With HISS, we obtain for oxygen vacancy occupied by one hydrogen atom in amorphous InGaZnO4 (quench rate 270 K/ps) (E_F at the CBM, chemical potentials referenced to ½O2 and ½H2) (remark: a learned potential made the glass; not checked against measurements; some of its traps are shallow in r2SCAN, and may ionise in a larger cell) a standard deviation over sites of the formation energy (charge -1) of 0.68 eV.